Simulation summary

According to HSE06, C2H8Cl5Hg2N [P21/c] has a computed Eg of 3.78 eV. At the HSE06 level, the yttrium chromium antimonide YCrSb3 [Pbcm] shows a computed Eg of 0.00 eV. At the r²SCAN+U level, the silver lead iron fluoride Ag2PbFeF8 [P2/m] shows a computed Eg of 0.30 eV. According to GW (G0W0 from r²SCAN), the zinc iron rhodium oxide ZnFeRhO4 [Imma] has a computed Eg of 1.93 eV. At the HSE06 level, LaRh(BO3)2 [R-3] shows a computed Eg of 3.80 eV. According to HSE06, Cu3(SeO3)2Br2 [C2/m] has a computed Eg of 2.73 eV. According to r2SCAN, NbP4O12 [C2/c] has a computed Eg of 0.96 eV. According to r²SCAN+U, SnV(PO4)2 [P21/m] has a computed Eg of 0.57 eV. According to HSE06, Nd2GeB2O8 [Pbcn] (remark: 4f levels left out) has a computed Eg of 6.56 eV. According to HSE06, the sodium lithium zinc chloride NaLiZn2Cl6 [C2/c] has a computed Eg of 5.60 eV. According to r2SCAN, V2W2Mo3 [C2/m] has a computed Eg of 0.00 eV. At the HSE06 level, K3YSi2O7 [P63/mmc] shows a computed Eg of 5.18 eV. At the HSE06 level, the lanthanum gallium iridium oxide LaGaIrO6 [P-31c] shows a computed Eg of 1.82 eV. At the HSE06 level, the iron chromium fluoride FeCrF6 [R-3] shows a computed Eg of 3.89 eV. At the HSE06 level, the rubidium lithium lanthanum selenide RbLiLa2Se4 [Cmcm] shows a computed Eg of 2.42 eV. According to HSE06, La2SiTe [P63/mmc] has a computed Eg of 0.00 eV.